DFT results

1. monoclinic HfO2 (P2_1/c), rhenium on the hafnium site, M_tot = 2 μ_B at q = +1, M_tot = 3 μ_B at q = 0: DD-r²SCAN (remark: a lower electronic state was found; the host also self-traps holes; such values missed their lab check) vertical emission energy for radiative hole capture at charge state 0 1.77 eV, vertical absorption energy for exciting a valence band electron to the defect at charge +1 4.98 eV
2. AlHMe2 adsorbed on bare NiSi(010), in the setting Pnma, whose b is the shortest axis, undissociated, 0.89 molecules/nm²: r²SCAN+rVV10 (remark: not checked against measurements; partly dissociated, with a bond stretched by over 18%; the thin slab distorts; counts from the monomer, though the vapour can be largely dimers; the surface is metastable, as it has a lower form; at best metastable, as a reacted form is lower in r2SCAN+rVV10) adsorption energy, defined as E(adsorbate/surface) − E(surface) − E(free adsorbate) -2.20 eV
3. the reaction cyclo[C(CH2CH3)(SiCl3)CHCHCHCH]* → (EtCp)* + SiCl3* on Ru/Si-terminated CsCl-type RuSi(110): harmonic transition-state theory on RPBE//rev-vdW-DF2 (remark: a much lower path may exist; the reactant is unbound in this method, so this means little) log10 of the rate constant of the forward reaction in s⁻¹ at 200 °C -1.8, log10 of the rate constant of the forward reaction in s⁻¹ at 300 °C 1.0, log10 of the rate constant of the forward reaction in s⁻¹ at 400 °C 2.9
4. Al vacancy on the Al-terminated (101) surface of D0_22 Al3V, non-reconstructed surface, lowest-γ termination: DFT (PBEsol) (remark: not checked against measurements; a lower form of the defect may exist; this ideal face wouldn't be stable in equilibrium) 300 °C effective formation energy referred to the bulk crystal at stoichiometry 0.37 eV
5. non-crystalline In-Zn oxide of metal composition In:Zn = 1:3, O atom (neighbours Zn at 1.98 Å (which has 3 O), Zn at 1.99 Å (5 O), Zn at 2.00 Å (5 O), Zn at 2.01 Å (4 O); 2.72 Å from the defect) at an O vacancy holding two H (charge +1; as two H on metals; the missing O was bonded to 1 In and 3 Zn; nearest metals Zn at 1.9 Å, Zn at 2.1 Å, Zn at 2.2 Å, In at 2.4 Å and Zn at 3.0 Å): DFT (r2SCAN) (remark: a learned potential made the glass; the structure isn't a minimum in HSE06; this form is never the stable one in HSE06) s-like net spin within the atom's PAW radius 0.001 electrons, α minus β p-electron population in the atom's PAW sphere 0.061 electrons
6. GeO2 (amorphous), reaction Ge-O + H2O → Ge-OH + H-O of one molecule with one Ge-O bond, site selected as typical, Ge–O distance 1.76 Å, first shell of 4 O for the attacked Ge and 2 Ge for the leaving O, Ge–O–Ge = 126°: r²SCAN+rVV10 (remark: not checked against measurements; a learned potential made the glass; other bonds change too) pre-reaction complex (PRC) formation energy from the free gas molecule and the empty glass host -0.75 eV
7. OH-terminated amorphous SiO2 (4.1 OH nm⁻²), (1-ethyl-1,4-cyclohexadiene)(ethylbenzene)ruthenium adsorbed on a full inhibitor layer of trimethoxy(propyl)silane (bound by Si(nPr)(OMe)3 + H* → SiC5H13O2* + CH4O; 2.8 per nm²), less one molecule per cell,, in-plane cell area 1.45 nm²: transition-state theory on HSE06-D3(BJ)//r²SCAN+rVV10 (remark: not checked against measurements; one patch of a glass that a learned potential made; the slab has a lower form; with estimated vibrations) Arrhenius desorption activation energy of the intact molecule at 250 °C 0.91 eV, log10(k_des/s⁻¹) for molecular desorption at 150 °C 8.3, log10(k_des/s⁻¹) for molecular desorption at 250 °C 10.3, log10(k_des/s⁻¹) for molecular desorption at 350 °C 11.7
8. Si3N4 (amorphous), reaction Si-N + H2 → Si-H + H-N of one molecule with one Si-N bond, attack on Si bonded to 4 N, cleaving one typical 1.75 Å bond to N that links 3 Si, at 113° and 123° to that bond: rev-vdW-DF2 on r²SCAN+rVV10 geometries (remark: barely checked against measurements; a learned potential made the glass; probably about 0.2 eV too low, to judge by coupled cluster on molecules; the attacked bond doesn't fully break) transition state energy E_TS (referenced to the free gas and pristine glass) 2.40 eV, activation energy E_a from the lowest-energy pre-reaction state at the bond 1.42 eV
9. surface step CHCH2OH* + O* → CCH2OH* + OH* on the (0001) face of ruthenium: RPBE//rev-vdW-DF2 (remark: not checked against measurements) ΔE of reaction with adsorbates at infinite separation 0.19 eV
10. monoclinic P21/c Hf0.5Zr0.5O2 with 6.25% cation-site Ba doping and 3.12% of O sites vacant for charge compensation, on a (001) polar-phase template at +2% epitaxial strain, in its own energetically favored orientation, one Hf15Zr15Ba2O62 quasirandom configuration: r²SCAN+rVV10 mass density 7.818 g/cm^3, effective frequency of the polar phonons 336 cm^-1
11. Cu(hfac)2 adsorbed on Al-terminated θ-CuAl2(001) precovered with 3.8 C2H5 per nm², 1.83 nm² cell, hfac: hexafluoroacetylacetonate: rev-vdW-DF2 (remark: this method missed its lab check on clean surfaces; the surface itself rearranges; it may split as it lands) ΔΔE_ads vs. clean surface (positive = weaker binding) 1.89 eV
12. AlH3Cl/Co(0001) adsorption system: rev-vdW-DF2 (remark: this method missed its lab check) reaction energy of formation from solid aluminum, gaseous HCl and gaseous H2 -3.31 eV
13. amorphous In-Zn oxide (In:Zn = 5:1), In atom (bonded to 6 O; 3.84 Å from the defect) at an O vacancy (charge 0; the missing O was bonded to 4 In; nearest metals In at 2.1 Å, In at 2.2 Å, In at 2.6 Å, In at 2.7 Å and Zn at 3.3 Å): LAK on r²SCAN geometries (remark: such values missed their lab check, which had only other elements; a learned potential made the glass; the structure isn't a minimum in HSE06) ¹¹⁵In quadrupolar coupling constant C_Q 188 MHz
14. interstitial molecular H2 in amorphous gallium zinc oxide (Ga:Zn = 1:2), average over void-adjacent sites, E_F = E_C, referenced to gas-phase H2: DD-PBE0 (remark: a learned potential made the glass; not checked against measurements) formation energy of intact H2 in charge state 0 0.06 eV
15. Al3Pd5 (Pbam), r2SCAN-relaxed structure, c < a < b: HSE06 + Boltzmann transport with a constant relaxation time (remark: the same calculation in r2SCAN missed its lab check on Hall coefficients for a constant mean free path; a component's sign depends on the scattering that is assumed) ordinary low-field Hall coefficient R_H for B ∥ a at 295 K (negative for electrons) -0.177 ×10⁻¹⁰ m³/C, weak-field ordinary Hall coefficient at 295 K with the magnetic field along the b axis -0.700 ×10⁻¹⁰ m³/C, ordinary Hall resistivity per unit field ρ_H/B at 295 K for weak B along c (negative for electron-like conduction) -3.35 ×10⁻¹⁰ m³/C, direction-averaged ordinary low-field Hall coefficient R_H at 295 K (negative for electrons) -1.41 ×10⁻¹⁰ m³/C
16. Ru(0001) (clean) vs. a-SiO2 (4.1 OH nm⁻²), initial uptake of tricarbonyl(trimethylenemethane)ruthenium after the inhibitor 2,2,6,6-tetramethyl-3,5-heptanedione (enol) (100 Pa; a layer with a one-molecule gap in each cell wherever it stays), under 10 Pa of precursor: transition-state theory on r²SCAN+rVV10 (no better than guessing on published processes) (remark: this method missed its lab check on sticking probabilities; first steps on ideal surfaces, not a film's selectivity; one patch of a glass that a learned potential made; the limits are for a further step that takes 1 s or no time; the reference surface relaxed to a lower form; the slab has a lower form; this approach missed its lab check on selectivity; uptake on Ru(0001) is rough; uptake on SiO2 may be too low) minimum log10 ratio of the uptake rate on Ru(0001) to that on SiO2 at 250 °C 8.4, minimum log10 ratio of the uptake rate on Ru(0001) to that on SiO2 at 350 °C 7.9, log10(uptake rate on Ru(0001) / uptake rate on SiO2) at 250 °C, upper limit 10.4, log10(uptake rate on Ru(0001) / uptake rate on SiO2) at 350 °C, upper limit 11.7